At the r2SCAN level, Ho2O2Se in P-3m1 (at 300 K) shows a median free path of the heat carriers of 44 nm, a median velocity of the phonons responsible for heat conduction of 2.3 km/s and a median phonon scattering time for heat-carrying modes of 21 ps.